{"formula": "C1 Mg2", "sg": "Fm-3m", "xc": "r²SCAN", "theoretical minimum direct band gap [eV]": 1.96}